Computed values

Task: estimate the GGA-PBE result for the (11-20) surface of rhombohedral RuNi [R-3m] (5.2 Å thick film).
Answer: surface energy 2.54 J m⁻²

Q: What does GGA-PBE give for the (001) surface of ε-CoSi (4.4 Å thick film)?
A: The work function Φ is 4.64 eV.
In experiments on CoSi (P213), the work function is 4.87 eV (polycrystal).

Q: What does GGA-PBEsol give for an atomically thin sheet of Mg4IBr7?
A: The ionisation energy is 6.86 eV.

Task: estimate the r2SCAN+D3(BJ) result for an atomically thin sheet of monoclinic Sn3SSe5 [Cm] (4-layer slab).
Answer: cleaving energy 0.31 J m⁻²